DFT results

Compound; Space group; Case; Theory; Result
Gd2HgS4; Fd-3m; (211) surface; r2SCAN; surface energy 0.63 J/m2
Sb2Se; P-3m1; -; r²SCAN+D4; formation energy -0.14 eV/atom
TaAu3Te4; P-43m; -; r²SCAN+rVV10; volume 30.1 Å³/atom
HfFe3O8; Immm; -; r2SCAN; "shear modulus 72 GPa; Young's modulus 188 GPa"
LiInC2N4; Pbcn; -; r²SCANh; theoretical band gap 4.23 eV
Mo4La3O16F; P-1; -; HSE06; magnetic moment 0.00 μB/atom
CrZn7Hg8O16; R-3m; -; r²SCANh; "density 9.29 g/cm³; energy above competing phases 107 meV/atom"
Cs15KTa8I48; F-43m; -; HSE06; theoretical band gap 1.00 eV